Computed values

DD-RSH-CAM with spin-orbit coupling gives CdIn2S4 [Fd-3m] (on the r2SCAN structure) a calculated smallest direct gap of 2.70 eV. In the lab, it shows a smallest direct gap of 2.47 eV (300 K, photovoltaic effect).